We ran r2SCAN on a Pt-on-Ti substitution in rutile (titania) (net spin 0 μB at charge 0 and 1 μB at charge -1) (remark: depends on the cell's size; the host also self-traps holes; such barriers missed their lab check, and real ones can be far lower) and found that its classical capture barrier from the configuration-coordinate curves (hole capture at charge -1) is 1.00 eV.

We ran HSE06 on a C-on-La substitution in A-lanthanum(III) oxide (net spin 1 μB at charge +2 and 0 μB at charge +1) (remark: the same atoms are lower as another defect; the host also self-traps holes; from an extrapolated curve; such barriers missed their lab check, and real ones can be far lower) and found that its classical capture barrier from the configuration-coordinate curves (hole capture at charge +1) is 0.06 eV and its Marcus capture barrier (hole capture at charge +1) is 0.08 eV.

We ran r2SCAN on Os on Zn's site in wurtzite ZnO (space group P63mc) (net spin 1 μB at charge +3 and 0 μB at charge +2) (remark: the carrier changes its orbital on the way; from an extrapolated curve; such barriers missed their lab check, and real ones can be far lower) and found that its classical capture barrier from the configuration-coordinate curves (electron capture at charge +3) is 0.02 eV.

We ran HISS on an Au-on-Hf substitution in HZO (HfZrO4) (space group Pc) (net spin 0 μB at charge -3 and 1 μB at charge -4) (remark: it has rearranged away from the named sites; one charge is never the lowest (negative U); the carrier changes its orbital on the way; from an extrapolated curve; such barriers missed their lab check, and real ones can be far lower) and found that its classical capture barrier from the configuration-coordinate curves (electron capture at charge -3) is 0.27 eV and its Marcus capture barrier (electron capture at charge -3) is 0.22 eV.

We ran HSE06 on a Te-on-O substitution in α-aluminium oxide (space group R-3c) (net spin 1 μB at charge +3 and 0 μB at charge +2, in a metastable form at charge +2) (remark: one charge is never the lowest (negative U); from an extrapolated curve; such barriers missed their lab check, and real ones can be far lower) and found that its classical capture barrier from the configuration-coordinate curves (electron capture at charge +3) is 1.77 eV.

We ran HISS on a defect pair of a vacancy on the O sublattice and H in an interstitial position in monoclinic hafnium dioxide (on the O site with 3 Hf neighbours at a mean 2.08 Å, net spin 1 μB at charge +2 and 0 μB at charge +1, in a metastable form at charge +2) (remark: one charge is never the lowest (negative U); the pair isn't bound at some charges; the carrier changes its orbital on the way; the host also self-traps holes; such barriers missed their lab check, and real ones can be far lower) and found that its classical capture barrier from the configuration-coordinate curves (hole capture at charge +1) is 0.12 eV and its Marcus capture barrier (hole capture at charge +1) is 0.09 eV.

When a defect pair of a vacancy on the Ga sublattice and F in an interstitial position in gallium(III) nitride (GaN) (net spin 1 μB at charge -1 and 0 μB at charge -2) is calculated with r2SCAN (remark: the spin is unsure; such barriers missed their lab check, and real ones can be far lower), the classical capture barrier from the configuration-coordinate curves (electron capture at charge -1) is 0.06 eV, the Marcus capture barrier (electron capture at charge -1) is 0.11 eV and the Marcus capture barrier (hole capture at charge -2) is 0.68 eV.

We ran HISS on C on B's site in BN (space group F-43m) (net spin 1 μB at charge 0 and 0 μB at charge -1) (remark: one charge is never the lowest (negative U); such barriers missed their lab check, and real ones can be far lower) and found that its classical capture barrier from the configuration-coordinate curves (electron capture at charge 0) is 0.04 eV.

We ran DD-r²SCAN on a Cu-on-Zn substitution in zinc telluride (ZnTe) (net spin 1 μB at charge 0 and 0 μB at charge -1) (remark: from an extrapolated curve; such barriers missed their lab check, and real ones can be far lower) and found that its classical capture barrier from the configuration-coordinate curves (hole capture at charge -1) is 0.25 eV.

We ran r2SCAN on a Cr-on-Si substitution in sinoite (disilicon dinitride oxide) (net spin 2 μB at charge 0 and 3 μB at charge -1) (remark: from an extrapolated curve; such barriers missed their lab check, and real ones can be far lower) and found that its classical capture barrier from the configuration-coordinate curves (electron capture at charge 0) is 0.61 eV and its classical capture barrier from the configuration-coordinate curves (hole capture at charge -1) is 1.07 eV.

When a Pd-on-Cd substitution in cadmium telluride (CdTe) (net spin 2 μB at charge 0 and 1 μB at charge -1) is calculated with HSE06 (remark: from an extrapolated curve; such barriers missed their lab check, and real ones can be far lower), the classical capture barrier from the configuration-coordinate curves (electron capture at charge 0) is 0.40 eV and the classical capture barrier from the configuration-coordinate curves (hole capture at charge -1) is 0.44 eV.

We ran DD-r²SCAN on a Se-on-Zn antisite in zinc(II) selenide (ZnSe) (net spin 1 μB at charge +1 and 0 μB at charge 0) (remark: from an extrapolated curve; such barriers missed their lab check, and real ones can be far lower) and found that its classical capture barrier from the configuration-coordinate curves (electron capture at charge +1) is 0.77 eV.

When a defect pair of a Mg-on-Al substitution and a vacancy on the Al sublattice in aluminum nitride (AlN) (net spin 2 μB at charge +2 and 1 μB at charge +1, in a metastable form at charge +1) is calculated with DD-r²SCAN (remark: the same atoms are lower as another defect; one charge is never the lowest (negative U); from an extrapolated curve; such barriers missed their lab check, and real ones can be far lower), the classical capture barrier from the configuration-coordinate curves (hole capture at charge +1) is 0.10 eV.

When interstitial Mo in zinc-blende GaAs (space group F-43m) (net spin 1 μB at charge +1 and 0 μB at charge 0) is calculated with HISS (remark: such barriers missed their lab check, and real ones can be far lower), the classical capture barrier from the configuration-coordinate curves (electron capture at charge +1) is 0.49 eV, the Marcus capture barrier (electron capture at charge +1) is 0.26 eV and the Marcus capture barrier (hole capture at charge 0) is 1.20 eV.

When a Sc-on-Hf substitution in zircon-type hafnium orthosilicate (net spin 1 μB at charge 0 and 0 μB at charge -1) is calculated with HSE06 (remark: the same atoms are lower as another defect; from an extrapolated curve; such barriers missed their lab check, and real ones can be far lower), the classical capture barrier from the configuration-coordinate curves (hole capture at charge -1) is 0.10 eV and the Marcus capture barrier (hole capture at charge -1) is 0.13 eV.

We ran HISS on H in an interstitial position in gallium(III) phosphide (GaP) (net spin 1 μB at charge 0 and 0 μB at charge -1, in a metastable form at charge -1) (remark: one charge is never the lowest (negative U); such barriers missed their lab check, and real ones can be far lower) and found that its classical capture barrier from the configuration-coordinate curves (electron capture at charge 0) is 0.14 eV, its Marcus capture barrier (electron capture at charge 0) is 0.11 eV and its Marcus capture barrier (hole capture at charge -1) is 2.28 eV.

When As on Si's site next to Cl on C's site in 4H-SiC (space group P63mc) (on the hexagonal site of Si and the quasi-cubic site of C, net spin 0 μB at charge +2 and 1 μB at charge +1, in a metastable form at charge +1) is calculated with HISS (remark: such barriers missed their lab check, and real ones can be far lower), the classical capture barrier from the configuration-coordinate curves (hole capture at charge +1) is 2.33 eV and the Marcus capture barrier (hole capture at charge +1) is 1.69 eV.

When a Mg-on-Al substitution in rhombohedral lanthanum aluminum oxide (net spin 3 μB at charge +2 and 2 μB at charge +1) is calculated with HISS (remark: from an extrapolated curve; such barriers missed their lab check, and real ones can be far lower), the classical capture barrier from the configuration-coordinate curves (electron capture at charge +2) is 2.40 eV and the Marcus capture barrier (hole capture at charge +1) is 0.15 eV.

We ran HSE06 on a defect pair of a F-on-O substitution and a vacancy on the O sublattice in alpha-quartz silicon dioxide (space group P3_221) (net spin 1 μB at charge 0 and 0 μB at charge -1, in a metastable form at charge 0) (remark: it has rearranged away from the named sites; one vibration describes it poorly; from an extrapolated curve; such barriers missed their lab check, and real ones can be far lower) and found that its classical capture barrier from the configuration-coordinate curves (hole capture at charge -1) is 1.04 eV.

When P on Ge's site in alpha-quartz GeO2 (space group P3121) (net spin 1 μB at charge 0 and 0 μB at charge -1) is calculated with r2SCAN (remark: one charge is never the lowest (negative U); such barriers missed their lab check, and real ones can be far lower), the classical capture barrier from the configuration-coordinate curves (electron capture at charge 0) is 0.01 eV, the Marcus capture barrier (electron capture at charge 0) is 0.01 eV and the Marcus capture barrier (hole capture at charge -1) is 1.03 eV.

We ran HSE06 on a P-on-O substitution in monoclinic gallia (on the O site with 3 Ga neighbours at a mean 1.91 Å, net spin 1 μB at charge 0 and 0 μB at charge -1) (remark: one charge is never the lowest (negative U); the host also self-traps holes; from an extrapolated curve; such barriers missed their lab check, and real ones can be far lower) and found that its classical capture barrier from the configuration-coordinate curves (hole capture at charge -1) is 0.81 eV.

When a N-on-O substitution in C-type yttrium(III) oxide (net spin 1 μB at charge +2 and 0 μB at charge +1) is calculated with HSE06 (remark: one charge is never the lowest (negative U); the spin is unsure; such barriers missed their lab check, and real ones can be far lower), the classical capture barrier from the configuration-coordinate curves (electron capture at charge +2) is 1.35 eV and the Marcus capture barrier (electron capture at charge +2) is 0.99 eV.

When a N-on-S substitution in zinc-blende ZnS (space group F-43m) (net spin 1 μB at charge 0 and 0 μB at charge -1) is calculated with HISS (remark: one vibration describes it poorly; such barriers missed their lab check, and real ones can be far lower), the classical capture barrier from the configuration-coordinate curves (electron capture at charge 0) is 0.60 eV.

When a defect pair of a Bi substitutional and a Si interstitial in silicon (Si) (net spin 0 μB at charge +3 and 1 μB at charge +2) is calculated with r2SCAN (remark: one charge is never the lowest (negative U); the pair isn't bound at some charges; the carrier changes its orbital on the way; such barriers missed their lab check, and real ones can be far lower), the classical capture barrier from the configuration-coordinate curves (hole capture at charge +2) is 0.05 eV.